formula; symmetry; system; theory; remark; result
Ag7Au; Fm-3m, No. 225; O_i^0 center, supercell of 32 atoms; HSE06; doubtful; DOS near E_F (about ±0.4 eV) 0.239 states/eV per atom
In5Sr; F-43m, No. 216; Sr_In^0 center (6-fold site), supercell of 24 atoms; LDA; -; DOS near E_F (about ±0.4 eV) 0.503 states/eV per atom
Fe3O3S2Sr2; Pbam, No. 55; V_O^0 center (6-fold site), supercell of 40 atoms; r²SCAN; -; "DOS near E_F (about ±0.4 eV) 0.239 states/eV per atom; spin polarization near E_F -64.47 %; net spin magnetization integrated over the cell 45.15 μB; largest local magnetic moment (spin contribution) 3.533 μB"
IrO5W; Amm2, No. 38; N_O center (next to 2 W), 2.86% N-doped; HSE03; -; DOS near E_F (about ±0.4 eV) 0.205 states/eV per atom